DFT results

When C10H12N2O8S2 (P-1) is calculated with HSE06+D3(BJ), the calculated smallest direct gap is 5.159 eV.